Calculated properties

DFT (PBEsol) run on rocksalt vanadium(IV) carbide (Fm3̄m), (001) surface plane, 6.2 Å thick film finished: ⟨dNN⟩ = 1.997 Å, distance between the top and bottom atomic planes of the slab = 4.228 Å, minimum nearest-neighbour distance = 1.929 Å
DFT (PBE) run on PbBi (P4/mmm), (110) surface plane, 10.0 Å thick film finished: ⟨dNN⟩ = 3.387 Å, distance between the top and bottom atomic planes of the slab = 7.303 Å, minimum nearest-neighbour distance = 3.337 Å
DFT (PBE) run on orthorhombic BaF2 (Pnma), (010) surface, 6.2 Å film finished: ⟨dNN⟩ = 2.556 Å, distance between the top and bottom atomic planes of the slab = 5.039 Å, minimum nearest-neighbour distance = 2.518 Å
DFT (PBEsol) run on disodium sulfate-V, (001) surface plane, 12.3 Å thick film finished: ⟨dNN⟩ = 1.729 Å, distance between the top and bottom atomic planes of the slab = 10.97 Å, minimum nearest-neighbour distance = 1.484 Å
DFT (PBE) run on MnP-type MoAs (Pnma), (100) surface, 12.1 Å film finished: ⟨dNN⟩ = 2.551 Å, distance between the top and bottom atomic planes of the slab = 11.17 Å, minimum nearest-neighbour distance = 2.509 Å
PBE+D3(BJ) run on 2H-stannic sulfide, free-standing 2D crystal, 2-layer stack finished: ⟨dNN⟩ = 2.584 Å, thickness t measured between outermost atomic centres = 8.786 Å, mean interlayer distance = 5.822 Å
DFT (PBEsol) run on monoclinic Ga2S3 (Cc), (010) surface, 9.6 Å film finished: ⟨dNN⟩ = 2.248 Å, distance between the top and bottom atomic planes of the slab = 9.463 Å, minimum nearest-neighbour distance = 2.178 Å
DFT (PBE) run on Ta₂AsP (Imm2), (010) surface plane, 6.8 Å thick film finished: ⟨dNN⟩ = 2.526 Å, distance between the top and bottom atomic planes of the slab = 5.679 Å, minimum nearest-neighbour distance = 2.487 Å